Compound, Symmetry, System, Method, Result, observed
K5CuO2S, No. 123, -, r²SCAN+rVV10, in-plane electron effective mass m*ab 1.2 m_0; effective mass of electrons along the crystallographic c axis 1.6 m_0, -
Sr2GdCu2GaO7, Ima2, -, r2SCAN, elastic shear modulus 63.2 GPa; modulus of elasticity 162 GPa; lateral contraction ratio ν 0.29; mass per unit volume 6.28 g/cc; bulk modulus of elasticity 125 GPa; elastic anisotropy index Aᵁ 0.18, -
CsInPo2, No. 140, -, HSE06, theoretical electronic band gap 1.5 eV, -
NaNbO2F2, No. 14, -, r²SCAN shifted to the HSE06 gap, "refractive index at 589 nm in a direction 7° from the a axis 1.76; RI at 589 nm (along b) 1.83; refractive index (589 nm, nearly ⊥ ab plane) 1.96", -
C12H26Br2N2O2, No. 2, -, r²SCAN+rVV10, elastic modulus c45 -1.7 GPa; elastic modulus c46 1.9 GPa; elastic modulus c56 1.3 GPa, -
CaMg4Pd15, No. 123, -, r2SCAN, Fermi-level density of states 0.88 per eV per atom, -
Y2RhPt3Al4, No. 115, -, r2SCAN, minimum Pt–Al interatomic distance 2.44 Å; minimum Rh–Al interatomic distance 2.46 Å; minimum Y–Pt interatomic distance 3.20 Å, -
Tl2CrO4, No. 12, -, r²SCAN shifted to the HSE06 gap, 589 nm refractive index for polarization 11° off the c-axis 2.33; refractive index at 589 nm in a direction 34° from the a axis 2.39; RI at 589 nm (along b) 2.45, -
B2 RuAl, No. 221, -, r2SCAN, ε2^inter(0.5 eV) 9.5; ε2^inter(0.75 eV) 2.9; ε2^inter(1 eV) 1.7; ε2^inter(1.25 eV) 1.2; ε2^inter(1.5 eV) 0.85; ε2^inter(2 eV) 1.9, -
AgZn2GaSe4, No. 121, -, HSE06, theoretical minimum direct band gap 1.84 eV; theoretical band gap including spin-orbit coupling 1.76 eV, -
Pt3BiSbSe2, No. 12, recoil-free γ-ray resonance absorption by antimony-121, r2SCAN, isomeric shift of Sb referred to InSb -1.70 mm/s; nuclear quadrupole coupling constant of antimony 2.67 mm/s; Sb-site Vzz -6.08 ×10²¹ V/m²; η of the EFG at Sb 0.04, -
V2Au3Sb4, P63/mmc, -, r2SCAN, 5p orbital population per Sb atom (occupied states) 3.5; barycentre of the filled part of the Sb 5p band referenced to the Fermi energy -3.55 eV, -
La4SnBiN, No. 63, -, r²SCAN+rVV10, local magnetic moment on Sn -0.04 μ_B, -
FrPbF5, No. 74, -, r2SCAN, me*[100] 0.66 m_0; effective mass of electrons along the crystallographic c axis 0.98 m_0; me* along b 1.0 m_0, -
Pd(PO4)(OH), P-1, -, r2SCAN, minimum H–O interatomic distance 0.99 Å; minimum P–O interatomic distance 1.53 Å; minimum Pd–O interatomic distance 1.98 Å, -
Y4ZrRh3, No. 140, -, r2SCAN, magnetic moment 0.1 μB per atom, -
Na3TiF8, Cmcm, -, r2SCAN, ΔEf -3.1 eV/atom, -
Rb2MgZnCl6, R-3m, -, r²SCAN+rVV10 shifted to the HSE06 gap, absorption threshold for vertical transitions at α = 1 μm⁻¹ 5.47 eV; theoretical excess of the optical onset over the energy gap 0.41 eV; absorption threshold for vertical transitions at α = 10 μm⁻¹ 6.71 eV; α at 589 nm (direct transitions only) 0.00 per μm; theoretical maximum power conversion efficiency of a 0.5 μm thick solar cell from direct absorption 0.0 %, -
ZrF4, No. 68, -, r²SCAN+rVV10 shifted to the HSE06 gap, refractive index along the a axis at 589 nm 1.65; RI at 589 nm (along b) 1.56; refractive index n in the crystallographic c direction at λ = 589 nm 1.65, "ZrF4 (monoclinic, C2/c): refractive index 1.59 (at 589 nm), refractive index 1.59 (at 589 nm, single value)"
TlPbInBr6, No. 163, -, r²SCAN+rVV10, 5s orbital population per In atom (occupied states) 0.9; occupied In 5s band center relative to the valence band maximum -6.13 eV; 5p orbital population per In atom (occupied states) 1.5; 4p orbital population per Br atom (occupied states) 5.4; occupied Br 4p band center relative to the valence band maximum -1.83 eV, -
SrY2Ag2Al7, No. 166, -, r2SCAN, real part ε1 of the complex permittivity for 633 nm light 0.18; ε″(633 nm) 27, -
Cs3Rh2Br9, P63/mmc, -, r²SCAN+rVV10, Rh-site Vzz -0.81 ×10²¹ V/m²; η of the EFG at Rh 0.00, -
Sr2TiPt4Sn3, No. 115, -, r2SCAN, theoretical electronic band gap 0.0 eV, -
SrSi(BO3)2, No. 148, -, HSE06, theoretical electronic band gap 7.5 eV, -
Hf6MoPt, No. 139, -, r2SCAN, ε2^inter(0.5 eV) 88; ε2^inter(0.75 eV) 60; ε2^inter(1 eV) 33; ε2^inter(1.25 eV) 26; ε2^inter(1.5 eV) 21; ε2^inter(2 eV) 18, -
KNaPtP2, No. 63, -, r2SCAN, elastic modulus c11 62.3 GPa; elastic modulus c12 24.2 GPa; elastic modulus c13 8.2 GPa; elastic modulus c22 66.5 GPa; elastic modulus c23 36.0 GPa; elastic modulus c33 46.3 GPa, -
SrScO(AsO4), C2/c, -, HSE06, theoretical minimum direct band gap 4.76 eV; theoretical band gap including spin-orbit coupling 4.76 eV, -
Mg2Au2Sb, No. 127, -, r2SCAN, resistivity–mean free path product along the worst axis 16.0 ×10⁻¹⁶ Ω m², -
Eu2Os3B5, No. 5, -, r2SCAN, elastic modulus c44 118 GPa; elastic modulus c55 34.5 GPa; elastic modulus c66 44.7 GPa; elastic modulus c15 -17.2 GPa; elastic modulus c25 -11.9 GPa; elastic modulus c35 -21.7 GPa, -
Rb3ZrSe3, No. 12, -, r²SCAN+rVV10, average atomic basin volume of rubidium from Bader analysis 31.0 Å³; average atomic basin volume of zirconium from Bader analysis 18.6 Å³; average atomic basin volume of selenium from Bader analysis 47.7 Å³, -
Sc5Co2Ir, I4/mcm, -, r2SCAN, dNN(Co–Co) 2.15 Å; minimum Sc–Co interatomic distance 2.64 Å; minimum Sc–Ir interatomic distance 2.82 Å, -
Pr2Rh3Ge5, Ibam, -, r2SCAN, atomic volume 19 Å³/atom, -